First-principles data

According to r2SCAN with HSE06 band edges, interstitial Hf in orthorhombic-I HfO2 (space group Pbca) (remark: further charges may be stable) has a transition level above valence band (+5/+4) of 0.39 eV, a transition level below conduction band (+5/+4) of 5.58 eV, a transition level above valence band (+4/+3) of 3.63 eV, a transition level below conduction band (+4/+3) of 2.33 eV, a transition level above valence band (+3/+1) of 4.04 eV and a transition level below conduction band (+3/+1) of 1.93 eV.